Q: What does r2SCAN-D4//ωB97X-D3(BJ) give for the ligand-exchange pathway from MoOF4 + SiCl4 to MoOClF3 + SiCl3F in the gas phase (remark: not checked against measurements)?
A: The reaction enthalpy at 298 K is -33.5 kJ/mol.

Task: estimate the r2SCAN-D4//ωB97X-D3(BJ) result for the ligand-exchange pathway from SnCl4 + Ga(CH3)3 to Sn(CH3)Cl3 + Ga(CH3)2Cl in the gas phase (remark: not checked against measurements).
Answer: reaction enthalpy at 298 K -84.4 kJ/mol

Task: estimate the PW6B95-D3(BJ)//ωB97X-D3(BJ) result for the gas-phase ligand exchange Rh(EtCp)(chd) + AlH3 → RhH(chd) + AlH2(EtCp) (chd: 1,3-cyclohexadiene) (remark: not checked against measurements).
Answer: reaction enthalpy at 298 K 143.1 kJ/mol

Q: What does CCSD(T)//ωB97X-D3(BJ) give for the ligand-exchange pathway from CuCl + Ga(CH3)3 to Cu(CH3) + Ga(CH3)2Cl in the gas phase (remark: not checked against measurements)?
A: The reaction enthalpy at 298 K is -7.2 kJ/mol.

Task: estimate the r2SCAN-D4//ωB97X-D3(BJ) result for the gas-phase protolysis TiCp(OH)2Cl + H2O → TiCp(OH)3 + HCl (remark: the same calculation in ωB97M-V missed its lab check on transition metals' reaction enthalpies).
Answer: reaction enthalpy at 298 K 40.8 kJ/mol

Q: What does ωB97M-V//ωB97X-D3(BJ) give for the gas-phase reaction Hf(N(CH3)2)3Cp + cyclo[NHSiH2NHSiH2] → Hf(NHSiH2NHSiH2(cyclo[CHCHCHCHCH]))(N(CH3)2)3 (second reactant: a molecular model of a silazane ring of two Si; surface modeled: silicon nitride) (remark: not checked against measurements; the new group bends back onto the metal, which a surface may not allow; a structure keeps a stray imaginary mode)?
A: The reaction enthalpy at 298 K is -17.5 kJ/mol, the Gibbs energy of reaction at 100 °C and 1 bar is 49.6 kJ/mol, the Gibbs energy of reaction at 200 °C and 1 bar is 68.8 kJ/mol, the Gibbs energy of reaction at 300 °C and 1 bar is 87.9 kJ/mol and the Gibbs energy of reaction at 400 °C and 1 bar is 107.1 kJ/mol.

Task: estimate the RPBE//PBE0-D3(BJ) result for the gas-phase reaction CH3CH2N(CH3)CH3 → N(CH3)2 + C2H5.
Answer: reaction enthalpy at 298 K 264.0 kJ/mol

Task: estimate the r2SCAN-D4//ωB97X-D3(BJ) result for the gas-phase oxidative addition of GeH4 to W(CO)5 to form WH(GeH3)(CO)5 (remark: the same calculation in ωB97M-V missed its lab check on transition metals' reaction enthalpies; a species has a lower, rearranged form).
Answer: reaction enthalpy at 298 K -51.8 kJ/mol

Q: What does PBE0-D3(BJ)//ωB97X-D3(BJ) give for the gas-phase protolysis TiCpCl3 + HCl → TiCl4 + CpH (remark: the same calculation in ωB97M-V missed its lab check on transition metals' reaction enthalpies)?
A: The reaction enthalpy at 298 K is 31.4 kJ/mol.

Q: What does r2SCAN-D4//ωB97X-D3(BJ) give for the gas-phase abstraction Rh(EtCp)(cod) + CH3 → Rh(cyclo[C(CHCH3)CHCHCHCH])(cod) + CH4 (cod: 1,5-cyclooctadiene) (remark: the same calculation in ωB97M-V missed its lab check on transition metals' reaction enthalpies)?
A: The reaction enthalpy at 298 K is -76.0 kJ/mol.

Q: What does CCSD(T)//ωB97X-D3(BJ) give for the SiH(CH2)(CH3)2 + CH4 abstraction channel of the gas-phase SiH(CH3)3 + CH3 reaction?
A: The reaction enthalpy at 298 K is -14.0 kJ/mol.

Task: estimate the PW6B95-D3(BJ)//ωB97X-D3(BJ) result for the gas-phase abstraction Cu(Me-amd) + H → Cu(CH3NC(CH2)NCH3) + H2 (Me-amd: N,N'-dimethylacetamidinate) (remark: the same calculation in ωB97M-V missed its lab check on transition metals' reaction enthalpies).
Answer: reaction enthalpy at 298 K -32.7 kJ/mol

Q: What does CCSD(T)//ωB97X-D3(BJ) give for the reaction of SiH3N(CH3)2 with Si2Cl6 to form SiH3SiCl3 and SiCl3N(CH3)2 in the gas phase (remark: not checked against measurements)?
A: The reaction enthalpy at 298 K is -37.9 kJ/mol.

Task: estimate the CCSD(T)//ωB97X-D3(BJ) result for the gas-phase oxidative addition of HBr to RhCl(PF3) to form RhHBrCl(PF3) (remark: the same calculation in ωB97M-V missed its lab check on transition metals' reaction enthalpies).
Answer: reaction enthalpy at 298 K -159.3 kJ/mol

Q: What does CCSD(T)//ωB97X-D3(BJ) give for the gas-phase oxidative addition IrCl(CO)3 + SiH2Cl2 → IrH(SiHCl2)Cl(CO)3 (remark: the same calculation in ωB97M-V missed its lab check on transition metals' reaction enthalpies)?
A: The reaction enthalpy at 298 K is -72.8 kJ/mol.

Task: estimate the r2SCAN-D4//ωB97X-D3(BJ) result for the gas-phase reaction Hf(N(CH3)2)3Cp + cyclo[CH2SiH2CH2SiH2] → Hf(CH2SiH2CH2SiH2(cyclo[CHCHCHCHCH]))(N(CH3)2)3 (second reactant: a molecular model of a carbosilane ring of two Si; surface modeled: a low-k organosilicate) (remark: not checked against measurements).
Answer: reaction enthalpy at 298 K 41.1 kJ/mol

Q: What does r2SCAN-D4//ωB97X-D3(BJ) give for the ligand-exchange pathway from IrCl(CO)3 + Al(C2H5)3 to Ir(C2H5)(CO)3 + Al(C2H5)2Cl in the gas phase (remark: not checked against measurements)?
A: The reaction enthalpy at 298 K is -66.1 kJ/mol.

Q: What does r2SCAN-D4//ωB97X-D3(BJ) give for the gas-phase ligand exchange WHCl5 + AlH3 → WH2Cl4 + AlH2Cl (remark: not checked against measurements)?
A: The reaction enthalpy at 298 K is -123.6 kJ/mol.

Task: estimate the PW6B95-D3(BJ)//ωB97X-D3(BJ) result for the ligand-exchange pathway from Pt(CH3)2F4 + Al(CH3)3 to Pt(CH3)3F3 + Al(CH3)2F in the gas phase (remark: not checked against measurements; a species has a lower, rearranged form).
Answer: reaction enthalpy at 298 K -222.8 kJ/mol

Q: What does PBE0-D3(BJ)//ωB97X-D3(BJ) give for the gas-phase reaction MoOCl4 + Si(OH)(CH3)(OSiH3)2 → Mo(OSi(CH3)(OSiH3)2)(OH)Cl4 (second reactant: a molecular model of a silanol beside a methyl; surface modeled: a low-k organosilicate) (remark: not checked against measurements)?
A: The reaction enthalpy at 298 K is 7.0 kJ/mol.

Q: What does PBE0-D3(BJ)//ωB97X-D3(BJ) give for the gas-phase protolysis Mo((CH3)3CN)2Cl2 + CH3OH → Mo((CH3)3CN)2(CH3O)Cl + HCl (remark: the same calculation in ωB97M-V missed its lab check on transition metals' reaction enthalpies)?
A: The reaction enthalpy at 298 K is 36.6 kJ/mol.

Task: estimate the r2SCAN-D4//ωB97X-D3(BJ) result for the ligand-exchange pathway from MoOCl3 + Zn(C2H5)2 to MoO(C2H5)Cl2 + Zn(C2H5)Cl in the gas phase (remark: not checked against measurements).
Answer: reaction enthalpy at 298 K -79.7 kJ/mol

Q: What does CCSD(T)//ωB97X-D3(BJ) give for the ligand-exchange pathway from RuCl4 + GeH4 to RuHCl3 + GeH3Cl in the gas phase (remark: not checked against measurements; a ground state's spin is unsure)?
A: The reaction enthalpy at 298 K is -54.9 kJ/mol.

Q: What does CCSD(T)//ωB97X-D3(BJ) give for the protolytic elimination of HF from TaF5 + PH3 to form Ta(PH2)F4 in the gas phase (remark: the same calculation in ωB97M-V missed its lab check on transition metals' reaction enthalpies)?
A: The reaction enthalpy at 298 K is 129.5 kJ/mol.